First-principles data

At the r²SCAN+rVV10 level, TiTaN2 (P4/mmm) shows a bulk modulus K of 333 GPa.

According to DFT-r2SCAN, the S₃Sc₆Se₂ (131) surface (C2/m, monoclinic) has a work function φ of 2.91 eV.